DFT results

Sn5Si6 (space group C2/c), at 2 GPa; DFT-PBEsol; near-Fermi-level density of states (DOS, window half-width ≈ 0.4 eV): 0.455 states/eV per atom
cubic ruthenium oxide RuO2 (space group Pa-3), P = 3 GPa; WC; near-Fermi-level density of states (DOS, window half-width ≈ 0.4 eV): 0.478 states/eV per atom
Co3NiSi8 (space group C2/m); DFT-PBE; near-Fermi-level density of states (DOS, window half-width ≈ 0.4 eV): 0.277 states/eV per atom
orthorhombic lead hafnium niobium oxide Pb3HfNb2O9 (space group Cmmm), +0.5% (001) biaxial strain; WC; near-Fermi-level density of states (DOS, window half-width ≈ 0.4 eV): 0.311 states/eV per atom; energy difference ΔE with respect to the unstrained lattice: 0.847 meV atom⁻¹; ⟨σ∥⟩ (tension positive): 1.888 GPa
trigonal C3 N3 Nb4 V2 (space group P3m1), +1% (11-20) biaxial strain; r2SCAN+rVV10+SOC; near-Fermi-level density of states (DOS, window half-width ≈ 0.4 eV): 0.500 states/eV per atom
SnCSi2Se8 (space group P3m1); DFT (r2SCAN) (remark: doubtful); near-Fermi-level density of states (DOS, window half-width ≈ 0.4 eV): 0.582 states/eV per atom
rhombohedral barium iridium manganese oxide Ba3IrMn2O9 (space group R3m), -3% (0001) biaxial strain; DFT-PBEsol (remark: doubtful); near-Fermi-level density of states (DOS, window half-width ≈ 0.4 eV): 0.304 states/eV per atom; spin polarization around the Fermi energy: -40.00 %; energy difference ΔE with respect to the unstrained lattice: 20.67 meV atom⁻¹
trigonal titanium chromium aluminum carbide TiCrAlC (space group P-3m1), ordered P3m1 structure with 17% unlike-atom pairs; DFT-PBEsol; near-Fermi-level density of states (DOS, window half-width ≈ 0.4 eV): 0.689 states/eV per atom; energy per atom referenced to the P63mc atomic arrangement: 34.66 meV atom⁻¹
orthorhombic MnFe2Pd3Ni6 intermetallic (space group Pmm2); DFT-PBE; near-Fermi-level density of states (DOS, window half-width ≈ 0.4 eV): 0.734 states/eV per atom; spin polarization around the Fermi energy: -43.69 %; largest atomic spin magnetic moment: 3.496 μ_B
orthorhombic cobalt germanide CoGe2 (space group Cmce); DFT-PBEsol; near-Fermi-level density of states (DOS, window half-width ≈ 0.4 eV): 0.411 states/eV per atom
Mg3FeTe4 (space group P-4m2), +3.6% biaxial strain in the (110) plane, other dimensions held; DFT (LDA) (remark: doubtful); near-Fermi-level density of states (DOS, window half-width ≈ 0.4 eV): 0.425 states/eV per atom; energy difference ΔE with respect to the unstrained lattice: 20.39 meV atom⁻¹
orthorhombic manganese indium aluminum boride Mn4InAlB4 (space group Cmmm), magnetic ordering: ferromagnetic; AM05; near-Fermi-level density of states (DOS, window half-width ≈ 0.4 eV): 0.715 states/eV per atom; largest atomic spin magnetic moment: 0.000 μ_B
monoclinic Mo3 Nb1 Se2 Te6 (space group Cm); DFT (LDA) (remark: doubtful); near-Fermi-level density of states (DOS, window half-width ≈ 0.4 eV): 0.330 states/eV per atom
orthorhombic MnFe2Pd4Ni5 intermetallic (space group Pmm2); DFT (LDA); near-Fermi-level density of states (DOS, window half-width ≈ 0.4 eV): 1.001 states/eV per atom; spin polarization around the Fermi energy: -34.88 %; largest atomic spin magnetic moment: 3.346 μ_B
Mn2CoNiP2 (space group Pmn21), +4.5% biaxial strain in the (001) plane; DFT-PBEsol; near-Fermi-level density of states (DOS, window half-width ≈ 0.4 eV): 0.596 states/eV per atom; spin polarization around the Fermi energy: -40.12 %; largest atomic spin magnetic moment: 2.543 μ_B; energy difference ΔE with respect to the unstrained lattice: 44.47 meV atom⁻¹; ⟨σ∥⟩ (tension positive): 13.93 GPa
trigonal MnFePtCo9 intermetallic (space group P3m1); DFT-PBEsol; near-Fermi-level density of states (DOS, window half-width ≈ 0.4 eV): 1.357 states/eV per atom; spin polarization around the Fermi energy: -29.24 %; largest atomic spin magnetic moment: 2.560 μ_B